Simulation summary

MnMoBO4 in Pnma was studied in r2SCAN+U, where its maximum local magnetic moment equals 4.17 Bohr magnetons, its magnetization equals 0.32 T and its min(E_non-FM) − EFM equals -67 meV per magnetic atom.